DFT results

DFT-r2SCAN predicts that orthorhombic Zr3IrCu2 in Cmmm, #65 has a bulk elastic modulus of 142 GPa. DFT-r2SCAN predicts that tetragonal NbFe4Al3 in P4/mmm, #123 has a bulk elastic modulus of 134 GPa. DFT-r2SCAN gives tetragonal HfPd9Al2 in P4/mmm, #123 a bulk elastic modulus of 184 GPa. DFT-r2SCAN predicts that monoclinic Sr3Ag4In2 in C2/m, #12 has a bulk elastic modulus of 42 GPa. DFT-r2SCAN predicts that tetragonal Sr11Ru4O24 in I41/a, #88 has a bulk elastic modulus of 102 GPa. DFT-r2SCAN predicts that monoclinic Rb2Ag4S3 in C2/m, #12 has a bulk elastic modulus of 36 GPa. DFT-r2SCAN gives Pt2Cu2Ge in R-3m a bulk elastic modulus of 194 GPa. DFT-r2SCAN gives Hf2NiCu3In2 in P3m1 a bulk elastic modulus of 139 GPa. DFT-r2SCAN predicts that hexagonal YCu2Zn3 in P6/mmm, #191 has a bulk elastic modulus of 105 GPa. DFT-r2SCAN gives Sc2PdSi2 in C2/m a bulk elastic modulus of 123 GPa. r²SCAN+rVV10 gives rhombohedral As3Se2 in R-3m, #166 a bulk elastic modulus of 42 GPa. r²SCAN+U gives monoclinic SrCr2(SeO3)4 in P2/m, #10 a bulk elastic modulus of 60 GPa.